Computed values

formula  system  functional  remark  result
amorphous Ta2O5 with 4.7 OH per nm²  reaction O-H* + MoOCl4 → O-MoOCl3* + HCl, 1.27 nm² cell  rev-vdW-DF2//r²SCAN+rVV10  not checked against measurements; one patch of a glass that a learned potential made; other bonds change too; the slab has a lower form  reaction energy to the adsorbed products, relative to the separated reactants -1.70 eV; reaction energy including product desorption, relative to the separated reactants -1.26 eV; energy of desorption of the volatile product 0.45 eV
*CCCHCCHO → *CCCHCCO + *H over Cu(111)  -  r²SCAN+rVV10//rev-vdW-DF2  not checked against measurements  reaction energy relative to isolated adsorbed species, without coadsorbate interactions 0.55 eV
reaction cyclo[CCHCHCHCH]* → cyclo[CCCHCHCH]* + H* on Si-terminated ZrSi2(021) (axes c < a < b)  -  r²SCAN+rVV10//rev-vdW-DF2  not checked against measurements  reaction energy relative to isolated adsorbed species, without coadsorbate interactions -0.38 eV
reaction Ru(cyclo[CH2CHCHCHCHCH])(PhEt)* → Ru(PhEt)* + cyclo[CH2CHCHCHCHCH]* on Ru(10-15)  PhEt: ethylbenzene  r²SCAN+rVV10//rev-vdW-DF2  this method puts whole depositions too far uphill  reaction energy relative to isolated adsorbed species, without coadsorbate interactions -0.90 eV
the reaction AlH(CH2CHCH2)* → AlH* + CH2CHCH2* on Al/Ir-terminated IrAl(110)  -  r²SCAN+rVV10//rev-vdW-DF2  this method puts whole depositions too far uphill  reaction energy relative to isolated adsorbed species, without coadsorbate interactions -0.16 eV
amorphous hydrogenated silicon carbide (a-SiC:H) containing 42 at.% hydrogen (Si40C44H60 model)  reaction Si-H + NH3 → Si-NH2 + H2 of one molecule with one Si-H bond, lowest found in a search over such bonds  rev-vdW-DF2 on r²SCAN+rVV10 geometries  the same calculation in r2SCAN+rVV10 missed its lab check on reaction energies; the glass is a bond-switching model  energy change on reaction (starting from the free gas and the empty glass, by-product lost to the gas phase, negative if energetically favoured) -0.40 eV
the reaction Ni(tmeda)(C2H4)Cl* → Ni(tmeda)Cl* + C2H4* on Al/Ni-terminated NiAl(110)  tmeda: tetramethylethylenediamine  r²SCAN+rVV10//rev-vdW-DF2  this method puts whole depositions too far uphill; a bond is so stretched that an adsorbate may be little more than its pieces  reaction energy relative to isolated adsorbed species, without coadsorbate interactions -0.56 eV
α-cristobalite SiO2(101) surface with a single-silanol density of 4.9 nm⁻²  reaction O-Hf(NEt2)3* → O-HfH(NEt2)2* + EtN=CHMe (β-hydride elimination; following O-H* + Hf(NEt2)4 → O-Hf(NEt2)3* + HNEt2; the grafted Hf is bonded to one O and one OH of the surface), 1.63 nm² cell  ωB97M-V//r²SCAN+rVV10  not checked against measurements  ΔE_rxn (separated products, best site found) 2.17 eV
pristine Mo(110)  reaction MoO2Cl2 → MoO2Cl* + Cl* at a full inhibitor layer of isopropanol (bound by iPrOH → C3H7O* + ½ H2; 3.9 per nm²), less one molecule per cell,, 1.54 nm² cell  optB88-vdW//r²SCAN+rVV10  not checked against measurements  reaction energy to the adsorbed products, relative to the separated reactants -4.65 eV
the reaction Rh(CH2CHCH2)* → Rh* + CH2CHCH2* on Al/Rh-terminated RhAl(110)  -  optB88-vdW//rev-vdW-DF2  this method puts whole depositions too far uphill  reaction energy relative to isolated adsorbed species, without coadsorbate interactions 0.31 eV
the reaction SiIN(CH3)2* → N(CH3)2* + SiI* on Si-terminated hexagonal MoSi2(10-11)  -  r²SCAN+rVV10//rev-vdW-DF2  not checked against measurements  reaction energy relative to isolated adsorbed species, without coadsorbate interactions -0.14 eV
reaction TiCp2* → Ti(Cp)* + (Cp)* on Si-terminated C54-TiSi2(111)  -  r²SCAN+rVV10//rev-vdW-DF2  this method puts whole depositions too far uphill; the surface itself rearranges  reaction energy relative to isolated adsorbed species, without coadsorbate interactions -0.59 eV
elementary step CH3NH* + * → CH3N* + H* on NbSi2(10-12) with Si termination  -  RPBE//rev-vdW-DF2  not checked against measurements  reaction energy relative to isolated adsorbed species, without coadsorbate interactions 0.01 eV
a-Al2O3  reaction Al-O + HCl → Al-Cl + H-O of one molecule with one Al-O bond, lowest found in a search over such bonds  PBE0-D3(BJ) on r²SCAN+rVV10 geometries  the same calculation in r2SCAN+rVV10 missed its lab check on reaction energies; a learned potential made the glass; the search is unsure in glasses with a metal; the attacked bond doesn't fully break  reaction energy relative to the gas-phase molecule and the pristine glass (negative = exothermic) -0.59 eV
CH3OH* decomposition to CH3O* + H* over Mo/N-terminated β-Mo2N(001)  -  RPBE//rev-vdW-DF2  not checked against measurements  reaction energy relative to isolated adsorbed species, without coadsorbate interactions -0.58 eV
loss of one I atom from adsorbed Hf(NH2)I2 to the Hf/N-terminated HfN(100) surface, leaving Hf(NH2)I* and I*  -  rev-vdW-DF2  this method puts whole depositions too far uphill; the program warned about an electronic state  reaction energy relative to isolated adsorbed species, without coadsorbate interactions -0.04 eV